With r2SCAN+rVV10, we obtain for a Cl atom (bonded to Nb, and to Ru of the surface; one of 2 alike) of intact adsorbed NbCl5 on Ru(0001) slab with an ordered (2×2) overlayer of O adatoms in threefold hcp positions (¼ monolayer) (adsorbed at an areal density of 0.99/nm²) a bond length Cl-Nb of 2.47 Å, a bond length Cl-Ru (to the surface) of 2.46 Å and a height above the adsorbate-free surface's top heavy atom of 1.3 Å.